Simulation summary

With HSE06 on r²SCAN geometries, we obtain for a Ga atom (bonded to 4 O; 3.05 Å from the defect) at interstitial H (charge -1; as H on metal; nearest metals Ga at 1.7 Å, Ga at 2.2 Å, In at 2.3 Å, In at 2.9 Å and Ga at 3.1 Å) in amorphous indium gallium oxide with an atomic In:Ga ratio of 1:1 (remark: such values missed their lab check; a learned potential made the glass; usually not the lowest form at this charge; includes a lasting rearrangement of the glass) a quadrupole coupling C_Q of ⁷¹Ga of 12.4 MHz.
Calculations on a Ga atom (bonded to 5 O; 3.91 Å from the defect) at an O vacancy (charge 0; the missing O was bonded to 2 In, 1 Ga and 1 Zn; nearest metals In at 2.0 Å, In at 2.1 Å, Ga at 2.4 Å, Zn at 2.4 Å and In at 3.2 Å) in amorphous InGaZnO4 with HSE06 on r²SCAN geometries (remark: such values missed their lab check; a learned potential made the glass) yield a quadrupole coupling C_Q of ⁷¹Ga of 10.8 MHz.
Calculations on a Ga atom (bonded to 5 O at 1.86 to 2.02 Å) in a-In–Ga–Zn–O with cation ratio In:Ga:Zn = 1:3:2 (pristine structure from quench run 3) with r2SCAN meta-GGA (remark: such values missed their lab check; a learned potential made the glass) yield a quadrupole coupling C_Q of ⁷¹Ga of 23.3 MHz and a field-gradient asymmetry η of 0.88.
With LAK on r²SCAN geometries, we obtain for a Ga atom (bonded to 4 O; 3.80 Å from the defect) at an O vacancy (charge +2; the missing O was bonded to 4 Zn; nearest metals Zn at 2.4 Å, Zn at 2.5 Å, Zn at 2.5 Å, Zn at 2.7 Å and Zn at 3.6 Å) in amorphous gallium zinc oxide with an atomic Ga:Zn ratio of 1:5 (remark: such values missed their lab check; a learned potential made the glass) a quadrupole coupling C_Q of ⁷¹Ga of 29.9 MHz.
Calculations on a Ga atom (bonded to 4 O; 2.69 Å from the defect) at an O vacancy (charge +2; the missing O was bonded to 1 In, 1 Ga and 1 Zn; nearest metals Zn at 2.3 Å, Ga at 2.7 Å, In at 3.0 Å, In at 3.1 Å and Ga at 3.4 Å) in amorphous In-Ga-Zn oxide (In:Ga:Zn = 2:1:2) with r2SCAN meta-GGA (remark: such values missed their lab check; a learned potential made the glass; the sign means little, as η is near 1) yield a quadrupole coupling C_Q of ⁷¹Ga of -27.8 MHz and a field-gradient asymmetry η of 0.91.
Calculations on a Ga atom (bonded to 4 O; 2.93 Å from the defect) at an O vacancy holding two H (charge 0; as two H on metals; the missing O was bonded to 1 In and 2 Ga; nearest metals Ga at 2.1 Å, Ga at 2.4 Å, In at 2.5 Å, Ga at 2.9 Å and Ga at 3.3 Å) in a-In–Ga–Zn–O with cation ratio In:Ga:Zn = 1:4:1 with LAK on r²SCAN geometries (remark: such values missed their lab check; a learned potential made the glass) yield a quadrupole coupling C_Q of ⁷¹Ga of -11.4 MHz.
Calculations on a Ga atom (bonded to 5 O at 1.84 to 2.10 Å) in a-In–Ga–Zn–O with cation ratio In:Ga:Zn = 3:1:2 (pristine structure from quench run 2) with r2SCAN meta-GGA (remark: such values missed their lab check; a learned potential made the glass) yield a quadrupole coupling C_Q of ⁷¹Ga of 12.1 MHz and a field-gradient asymmetry η of 0.71.
Calculations on a Ga atom (neighbours O at 1.79, 1.80, 1.93 and 1.96 Å; nearest metal Ga at 3.05 Å; 2.15 Å from the defect) at an O vacancy (charge +2; the missing O was bonded to 1 In and 2 Ga; nearest metals In at 1.9 Å, Ga at 2.0 Å, Ga at 2.1 Å, In at 3.3 Å and In at 3.4 Å) in amorphous In-Ga oxide (In:Ga = 1:2) with LAK on r²SCAN geometries (remark: such values missed their lab check; a learned potential made the glass; includes a lasting rearrangement of the glass; the sign means little, as η is near 1) yield a quadrupole coupling C_Q of ⁷¹Ga of 28.3 MHz and a field-gradient asymmetry η of 0.90.